Relaxed structures from a DFT study of Ag on Ge's site at the 30° Shockley partial in Ge (Fd-3m)

They can include metastable forms and reference structures, such as a clean host or a free molecule. Learned potentials proposed many of the starting structures, and made any amorphous part.

The defect in the dipole's cell (AgGe575, charge +1), relaxed in r2SCAN:
576
Lattice="21.4749 -19.7064 0.976 20.3655 19.7064 -0.8394 0 0 16.0607" pbc="T T T"
Ge 12.51 9.426 -0.348
Ge 28.771 10.247 -0.276
Ge 17.22 6.148 -0.17
Ge 26.496 6.955 -0.181
Ge 19.519 9.42 -0.16
Ge 26.47 9.408 -0.199
Ge 14.847 10.244 -0.23
Ge 21.839 10.233 -0.154
Ge 14.865 12.718 -0.217
Ge 24.16 13.512 -0.154
Ge 21.945 2.86 -0.051
Ge 17.278 3.688 -0.097
Ge 24.251 3.681 -0.072
Ge 24.188 6.138 -0.135
Ge 19.542 6.959 -0.14
Ge 21.845 12.694 -0.127
Ge 17.205 13.528 -0.142
Ge 17.258 15.993 -0.064
Ge 24.201 15.971 -0.085
Ge 19.604 16.809 -0.039
Ge 19.748 -0.416 0.087
Ge 15.199 0.406 0.072
Ge 22.05 0.402 0.068
Ge 12.934 -0.429 0.152
Ge 12.968 -2.901 0.286
Ge 26.896 -2.873 0.266
Ge 29.307 -6.978 0.415
Ge 31.62 -3.651 0.416
Ge 10.744 -6.303 0.46
Ge 31.63 -6.129 0.508
Ge 10.737 -3.895 0.456
Ge 8.407 -7.025 0.581
Ge 6.137 -2.895 0.692
Ge 33.923 -2.761 0.67
Ge 6.205 -0.409 0.867
Ge 3.947 0.428 0.969
Ge 41.283 -0.426 1.113
Ge 38.995 0.415 1.159
Ge 4.234 2.885 1.203
Ge 6.602 3.686 1.277
Ag 34.275 -0.387 1.371
Ge 6.65 6.154 1.368
Ge 34.576 3.739 1.513
Ge 34.583 6.184 1.548
Ge 8.998 6.94 1.576
Ge 11.344 10.277 1.63
Ge 11.436 2.812 1.749
Ge 13.71 6.139 1.74
Ge 29.965 6.998 1.687
Ge 29.944 9.44 1.7
Ge 9.601 -0.652 1.788
Ge 32.294 2.879 1.786
Ge 13.755 3.673 1.828
Ge 27.671 6.145 1.814
Ge 16.037 6.964 1.82
Ge 16.022 9.43 1.791
Ge 18.351 10.242 1.842
Ge 25.31 10.224 1.815
Ge 25.309 12.676 1.836
Ge 18.458 2.863 1.935
Ge 25.426 2.861 1.936
Ge 20.772 3.679 1.943
Ge 27.725 3.687 1.88
Ge 20.71 6.138 1.878
Ge 23.025 6.952 1.871
Ge 22.998 9.409 1.851
Ge 18.362 12.706 1.867
Ge 20.69 13.519 1.886
Ge 23.067 16.805 1.943
Ge 25.565 0.402 2.031
Ge 20.743 15.98 1.962
Ge 16.287 -0.42 2.132
Ge 23.259 -0.419 2.065
Ge 30.134 -0.396 2.074
Ge 11.749 0.385 2.132
Ge 18.587 0.407 2.091
Ge 18.765 -16.817 2.196
Ge 21.086 -15.987 2.173
Ge 21.068 -3.69 2.208
Ge 16.42 -2.877 2.225
Ge 23.383 -2.876 2.213
Ge 21.142 -13.527 2.255
Ge 16.523 -12.693 2.312
Ge 23.467 -12.711 2.266
Ge 16.523 -10.241 2.337
Ge 23.482 -10.248 2.299
Ge 18.837 -9.422 2.296
Ge 25.81 -9.438 2.342
Ge 18.812 -6.965 2.281
Ge 25.796 -6.972 2.322
Ge 14.171 -6.167 2.348
Ge 21.127 -6.149 2.269
Ge 14.127 -3.712 2.291
Ge 28.085 -3.69 2.316
Ge 28.125 -6.157 2.398
Ge 9.579 -3.009 2.429
Ge 30.404 -2.835 2.37
Ge 30.492 -10.279 2.504
Ge 11.895 -9.464 2.461
Ge 11.879 -7.024 2.479
Ge 32.831 -6.941 2.55
Ge 7.251 -6.22 2.605
Ge 7.274 -3.779 2.647
Ge 32.309 0.533 2.616
Ge 35.164 -6.099 2.728
Ge 35.163 -3.596 2.727
Ge 7.579 0.377 2.792
Ge 37.548 -2.857 2.904
Ge 2.831 -0.428 2.969
Ge 0.549 0.418 3.029
Ge 37.771 -0.389 3.127
Ge 35.538 0.596 3.317
Ge 7.804 2.824 3.268
Ge 35.719 3.005 3.532
Ge 10.178 6.083 3.619
Ge 33.434 7.005 3.577
Ge 10.174 3.586 3.682
Ge 31.119 3.86 3.717
Ge 31.1 6.272 3.706
Ge 12.511 6.944 3.718
Ge 12.511 9.43 3.665
Ge 28.788 10.232 3.735
Ge 17.215 6.142 3.844
Ge 26.508 6.961 3.827
Ge 26.477 9.414 3.813
Ge 14.841 10.267 3.775
Ge 14.848 12.749 3.779
Ge 14.95 2.855 3.88
Ge 28.882 2.875 3.89
Ge 17.272 3.68 3.92
Ge 24.258 3.678 3.939
Ge 24.2 6.136 3.877
Ge 19.538 6.957 3.875
Ge 19.519 9.419 3.851
Ge 21.84 10.234 3.858
Ge 21.852 12.696 3.882
Ge 17.193 13.541 3.866
Ge 24.172 13.512 3.857
Ge 17.235 16.009 3.936
Ge 24.223 15.974 3.923
Ge 28.909 0.402 4.033
Ge 21.952 2.861 3.961
Ge 19.583 16.814 3.974
Ge 19.796 -0.414 4.088
Ge 26.639 -0.422 4.098
Ge 15.075 0.402 4.12
Ge 22.096 0.404 4.069
Ge 22.221 -16.817 4.174
Ge 24.559 -15.988 4.193
Ge 17.667 -15.941 4.235
Ge 17.593 -3.695 4.232
Ge 24.561 -3.696 4.246
Ge 19.897 -2.871 4.205
Ge 12.768 -0.455 4.229
Ge 17.685 -13.495 4.303
Ge 24.623 -13.526 4.278
Ge 19.998 -12.687 4.271
Ge 26.962 -12.715 4.34
Ge 20.001 -10.231 4.302
Ge 22.319 -9.422 4.303
Ge 15.344 -6.973 4.343
Ge 22.295 -6.964 4.287
Ge 17.65 -6.151 4.29
Ge 24.616 -6.156 4.313
Ge 12.97 -2.903 4.306
Ge 26.878 -2.872 4.284
Ge 13.067 -10.268 4.437
Ge 26.988 -10.244 4.365
Ge 15.367 -9.425 4.355
Ge 29.335 -6.945 4.433
Ge 29.327 -9.43 4.483
Ge 10.698 -6.175 4.482
Ge 31.671 -6.08 4.524
Ge 10.682 -3.712 4.486
Ge 31.681 -3.581 4.451
Ge 8.404 -7.025 4.596
Ge 6.182 -2.927 4.697
Ge 34.072 -2.805 4.806
Ge 6.404 -0.459 4.812
Ge 4.102 0.407 4.929
Ge 41.199 -0.42 5.142
Ge 32.275 0.662 5.12
Ge 38.899 0.426 5.203
Ge 4.259 2.876 5.205
Ge 34.441 -0.379 5.287
Ge 6.618 3.679 5.271
Ge 6.66 6.15 5.371
Ge 34.575 3.832 5.542
Ge 34.583 6.254 5.586
Ge 9.005 6.941 5.585
Ge 11.345 10.278 5.644
Ge 32.282 3.029 5.673
Ge 29.942 9.448 5.741
Ge 11.406 2.793 5.779
Ge 13.739 3.655 5.847
Ge 13.7 6.127 5.757
Ge 27.663 6.153 5.836
Ge 16.03 6.96 5.83
Ge 29.957 7.009 5.751
Ge 16.018 9.429 5.793
Ge 18.35 10.24 5.85
Ge 25.31 10.22 5.829
Ge 18.463 2.863 5.946
Ge 27.711 3.698 5.887
Ge 20.714 6.138 5.889
Ge 23.027 6.952 5.88
Ge 22.998 9.408 5.863
Ge 18.365 12.706 5.867
Ge 25.305 12.672 5.855
Ge 20.695 13.519 5.892
Ge 23.077 16.807 5.944
Ge 30.224 -0.372 5.999
Ge 25.416 2.864 5.961
Ge 20.775 3.68 5.955
Ge 20.75 15.981 5.961
Ge 16.325 -0.421 6.098
Ge 23.222 -0.419 6.116
Ge 18.616 0.408 6.073
Ge 25.514 0.407 6.098
Ge 18.753 -16.813 6.229
Ge 21.079 -15.985 6.197
Ge 21.065 -3.689 6.228
Ge 16.425 -2.877 6.231
Ge 23.377 -2.875 6.233
Ge 21.136 -13.524 6.273
Ge 16.535 -12.673 6.329
Ge 23.462 -12.704 6.285
Ge 23.484 -10.241 6.315
Ge 18.841 -9.414 6.315
Ge 18.811 -6.96 6.303
Ge 25.806 -6.961 6.336
Ge 21.125 -6.147 6.289
Ge 14.132 -3.714 6.311
Ge 28.101 -3.667 6.327
Ge 11.58 0.358 6.253
Ge 16.529 -10.226 6.356
Ge 11.896 -9.466 6.45
Ge 25.814 -9.428 6.36
Ge 11.883 -7.028 6.443
Ge 14.177 -6.169 6.356
Ge 28.137 -6.138 6.411
Ge 30.434 -2.811 6.394
Ge 30.495 -10.279 6.518
Ge 32.834 -6.941 6.573
Ge 7.245 -6.226 6.625
Ge 9.549 -3.002 6.576
Ge 7.254 -3.788 6.695
Ge 35.176 -6.139 6.773
Ge 35.207 -3.664 6.842
Ge 37.574 -2.875 6.945
Ge 2.892 -0.425 6.914
Ge 7.401 0.413 6.911
Ge 0.6 0.417 6.985
Ge 9.536 -0.649 7.247
Ge 37.746 -0.408 7.222
Ge 7.769 2.845 7.299
Ge 35.45 0.457 7.382
Ge 35.66 2.922 7.507
Ge 10.168 6.086 7.637
Ge 33.425 7.035 7.614
Ge 10.156 3.592 7.702
Ge 31.152 3.727 7.747
Ge 31.131 6.183 7.73
Ge 12.505 6.941 7.733
Ge 12.512 9.425 7.678
Ge 26.495 6.959 7.847
Ge 26.47 9.411 7.831
Ge 14.85 10.241 7.792
Ge 28.771 10.249 7.753
Ge 14.873 12.713 7.803
Ge 14.965 2.854 7.891
Ge 28.868 2.896 7.9
Ge 17.28 3.688 7.931
Ge 17.222 6.147 7.854
Ge 24.188 6.14 7.895
Ge 19.544 6.96 7.887
Ge 19.52 9.42 7.863
Ge 21.841 10.233 7.872
Ge 21.846 12.694 7.896
Ge 17.213 13.519 7.88
Ge 24.162 13.511 7.872
Ge 24.202 15.97 7.94
Ge 29.05 0.446 8.004
Ge 21.943 2.861 7.98
Ge 24.248 3.684 7.958
Ge 17.274 15.981 7.956
Ge 19.615 16.807 7.986
Ge 19.745 -0.415 8.119
Ge 26.75 -0.411 8.086
Ge 15.201 0.405 8.102
Ge 22.045 0.404 8.101
Ge 22.237 -16.819 8.181
Ge 24.574 -15.992 8.195
Ge 19.888 -2.871 8.222
Ge 12.936 -0.43 8.182
Ge 17.617 -15.977 8.257
Ge 17.664 -13.518 8.324
Ge 24.629 -13.529 8.285
Ge 19.983 -12.703 8.289
Ge 26.969 -12.724 8.349
Ge 19.997 -10.242 8.318
Ge 22.316 -9.426 8.319
Ge 22.299 -6.965 8.302
Ge 24.622 -6.151 8.327
Ge 17.639 -6.147 8.308
Ge 17.584 -3.69 8.25
Ge 24.567 -3.689 8.258
Ge 12.969 -2.901 8.316
Ge 26.89 -2.867 8.297
Ge 26.99 -10.251 8.377
Ge 15.361 -9.424 8.375
Ge 15.332 -6.973 8.364
Ge 29.329 -6.949 8.449
Ge 13.045 -10.23 8.466
Ge 29.326 -9.434 8.497
Ge 10.745 -6.304 8.491
Ge 31.664 -6.091 8.545
Ge 10.738 -3.897 8.487
Ge 31.665 -3.595 8.485
Ge 8.407 -7.024 8.611
Ge 6.138 -2.898 8.719
Ge 34.039 -2.829 8.867
Ge 6.21 -0.411 8.886
Ge 3.955 0.428 8.983
Ge 41.303 -0.429 9.125
Ge 39.021 0.417 9.182
Ge 4.237 2.885 9.23
Ge 6.604 3.686 9.305
Ge 34.269 -0.389 9.383
Ge 6.651 6.153 9.396
Ge 34.57 3.769 9.559
Ge 34.585 6.209 9.591
Ge 8.999 6.939 9.605
Ge 29.954 7.018 9.732
Ge 29.939 9.456 9.74
Ge 11.347 10.268 9.659
Ge 9.6 -0.653 9.815
Ge 11.435 2.81 9.778
Ge 32.265 2.996 9.787
Ge 13.711 6.136 9.767
Ge 27.664 6.156 9.849
Ge 16.039 6.957 9.845
Ge 16.027 9.42 9.813
Ge 25.31 10.225 9.846
Ge 13.755 3.671 9.857
Ge 27.713 3.7 9.914
Ge 20.71 6.141 9.908
Ge 23.025 6.954 9.902
Ge 22.997 9.411 9.881
Ge 18.355 10.235 9.867
Ge 18.37 12.696 9.891
Ge 25.308 12.677 9.866
Ge 20.696 13.514 9.913
Ge 18.458 2.866 9.967
Ge 25.419 2.866 9.969
Ge 20.772 3.682 9.975
Ge 20.751 15.974 9.989
Ge 23.073 16.803 9.97
Ge 23.25 -0.417 10.102
Ge 30.101 -0.393 10.082
Ge 18.587 0.41 10.124
Ge 25.549 0.409 10.072
Ge 18.77 -16.818 10.23
Ge 21.09 -15.988 10.203
Ge 21.065 -3.69 10.239
Ge 23.377 -2.874 10.242
Ge 16.287 -0.418 10.165
Ge 11.748 0.383 10.161
Ge 21.142 -13.528 10.284
Ge 16.527 -12.687 10.349
Ge 23.467 -12.711 10.296
Ge 23.484 -10.247 10.329
Ge 18.837 -9.421 10.328
Ge 18.812 -6.964 10.312
Ge 21.125 -6.148 10.3
Ge 14.126 -3.709 10.323
Ge 28.085 -3.682 10.346
Ge 16.42 -2.875 10.256
Ge 16.525 -10.236 10.371
Ge 25.812 -9.435 10.373
Ge 25.8 -6.969 10.351
Ge 14.171 -6.164 10.381
Ge 28.128 -6.149 10.429
Ge 30.408 -2.826 10.424
Ge 32.258 0.635 10.417
Ge 30.494 -10.281 10.534
Ge 11.893 -9.456 10.505
Ge 11.878 -7.018 10.517
Ge 9.578 -3.009 10.459
Ge 32.841 -6.953 10.586
Ge 7.251 -6.221 10.637
Ge 7.273 -3.78 10.678
Ge 35.191 -6.167 10.78
Ge 7.575 0.374 10.82
Ge 35.237 -3.7 10.851
Ge 37.608 -2.901 10.95
Ge 2.855 -0.431 10.984
Ge 0.581 0.414 11.04
Ge 37.906 -0.443 11.175
Ge 35.647 0.386 11.3
Ge 7.802 2.821 11.296
Ge 35.705 2.87 11.504
Ge 10.176 6.077 11.648
Ge 33.437 6.998 11.625
Ge 10.173 3.581 11.711
Ge 31.097 6.282 11.745
Ge 12.51 6.935 11.747
Ge 12.512 9.418 11.696
Ge 31.112 3.873 11.765
Ge 26.474 9.418 11.847
Ge 14.851 10.229 11.808
Ge 28.785 10.234 11.776
Ge 14.872 12.696 11.822
Ge 14.949 2.856 11.911
Ge 28.877 2.885 11.918
Ge 17.214 6.143 11.875
Ge 24.197 6.139 11.91
Ge 19.537 6.958 11.906
Ge 26.505 6.965 11.864
Ge 19.518 9.419 11.883
Ge 21.839 10.234 11.89
Ge 21.852 12.696 11.915
Ge 17.209 13.509 11.9
Ge 24.171 13.512 11.889
Ge 21.952 2.863 11.995
Ge 17.271 3.682 11.951
Ge 24.258 3.681 11.975
Ge 17.263 15.968 11.988
Ge 24.222 15.974 11.955
Ge 19.602 16.801 12.008
Ge 19.795 -0.412 12.123
Ge 26.653 -0.416 12.126
Ge 22.095 0.406 12.106
Ge 28.924 0.414 12.066
Ge 22.227 -16.82 12.202
Ge 24.563 -15.99 12.221
Ge 19.896 -2.87 12.236
Ge 15.073 0.403 12.151
Ge 17.638 -15.987 12.263
Ge 17.673 -13.528 12.334
Ge 24.624 -13.527 12.307
Ge 19.987 -12.706 12.301
Ge 19.994 -10.245 12.332
Ge 22.314 -9.43 12.332
Ge 22.292 -6.969 12.316
Ge 17.65 -6.151 12.321
Ge 24.613 -6.158 12.342
Ge 17.592 -3.695 12.264
Ge 24.554 -3.697 12.271
Ge 12.968 -2.902 12.338
Ge 26.868 -2.869 12.31
Ge 12.766 -0.454 12.26
Ge 26.962 -12.718 12.369
Ge 26.988 -10.247 12.394
Ge 15.367 -9.425 12.389
Ge 15.343 -6.973 12.376
Ge 13.068 -10.272 12.477
Ge 29.326 -9.436 12.512
Ge 29.334 -6.952 12.461
Ge 10.695 -6.17 12.517
Ge 10.679 -3.708 12.519
Ge 31.69 -3.603 12.488
Ge 8.402 -7.022 12.633
Ge 31.672 -6.097 12.553
Ge 6.181 -2.927 12.729
Ge 6.402 -0.459 12.845
Ge 34.086 -2.858 12.853
Ge 4.099 0.404 12.963
Ge 32.355 0.608 12.994
Ge 41.274 -0.435 13.162
Ge 39.008 0.412 13.215
Ge 4.258 2.873 13.236
Ge 34.514 -0.44 13.303
Ge 6.617 3.674 13.302
Ge 6.659 6.145 13.401
Ge 34.607 3.735 13.555
Ge 34.6 6.184 13.605
Ge 9.003 6.934 13.614
Ge 32.304 2.963 13.671
Ge 11.343 10.265 13.673
Ge 11.404 2.793 13.81
Ge 13.699 6.126 13.79
Ge 29.964 6.996 13.797
Ge 16.02 9.421 13.836
Ge 29.944 9.44 13.779
Ge 13.736 3.654 13.879
Ge 27.719 3.696 13.925
Ge 20.712 6.14 13.921
Ge 27.664 6.152 13.87
Ge 16.03 6.954 13.867
Ge 23.025 6.953 13.914
Ge 22.996 9.409 13.896
Ge 18.351 10.235 13.887
Ge 25.307 10.221 13.863
Ge 18.368 12.699 13.913
Ge 25.302 12.673 13.889
Ge 20.696 13.516 13.929
Ge 30.29 -0.382 13.989
Ge 18.462 2.865 13.979
Ge 25.423 2.863 13.993
Ge 20.774 3.681 13.987
Ge 20.754 15.977 14.004
Ge 23.079 16.806 13.98
Ge 16.323 -0.42 14.129
Ge 23.236 -0.418 14.148
Ge 18.614 0.409 14.106
Ge 25.533 0.405 14.134
Ge 21.082 -15.988 14.224
Ge 18.763 -16.823 14.253
Ge 21.138 -13.528 14.302
Ge 23.462 -12.707 14.314
Ge 23.482 -10.244 14.344
Ge 18.838 -9.423 14.345
Ge 18.81 -6.966 14.332
Ge 21.124 -6.15 14.318
Ge 14.131 -3.714 14.342
Ge 21.065 -3.691 14.257
Ge 28.087 -3.674 14.345
Ge 16.424 -2.877 14.262
Ge 23.378 -2.876 14.263
Ge 11.576 0.358 14.285
Ge 16.534 -12.693 14.358
Ge 16.526 -10.24 14.385
Ge 25.811 -9.434 14.389
Ge 25.802 -6.966 14.363
Ge 14.176 -6.169 14.387
Ge 28.132 -6.147 14.437
Ge 30.416 -2.831 14.409
Ge 30.492 -10.287 14.547
Ge 11.895 -9.467 14.483
Ge 11.882 -7.028 14.475
Ge 32.83 -6.957 14.604
Ge 9.546 -2.999 14.609
Ge 7.242 -6.224 14.66
Ge 7.251 -3.786 14.729
Ge 35.182 -6.184 14.791
Ge 35.2 -3.727 14.879
Ge 7.394 0.413 14.947
Ge 37.574 -2.899 14.967
Ge 2.896 -0.425 14.958
Ge 0.605 0.412 15.033
Ge 37.847 -0.434 15.185
Ge 9.531 -0.647 15.282
Ge 7.767 2.845 15.332
Ge 35.57 0.314 15.421
Ge 35.676 2.818 15.536
Ge 33.437 7.002 15.626
Ge 10.155 3.592 15.734
Ge 10.167 6.086 15.669
Ge 31.197 3.649 15.787
Ge 31.153 6.126 15.758
Ge 12.504 6.942 15.766
Ge 14.963 2.855 15.923
Ge 28.889 2.88 15.928
Ge 29.117 0.434 16.028
Ge 26.794 -0.416 16.112
Ge 22.234 -16.822 16.213
Ge 24.57 -15.997 16.227
Ge 17.608 -15.996 16.28
Ge 24.626 -13.535 16.316
Ge 19.982 -12.709 16.319
Ge 19.995 -10.248 16.348
Ge 22.316 -9.429 16.349
Ge 22.299 -6.966 16.331
Ge 17.639 -6.151 16.337
Ge 17.584 -3.693 16.28
Ge 24.57 -3.69 16.287
Ge 19.889 -2.873 16.252
Ge 17.664 -13.535 16.352
Ge 26.964 -12.735 16.379
Ge 26.98 -10.264 16.407
Ge 15.361 -9.431 16.402
Ge 15.331 -6.979 16.392
Ge 24.623 -6.153 16.357
Ge 13.05 -10.254 16.485
Ge 29.313 -9.455 16.526
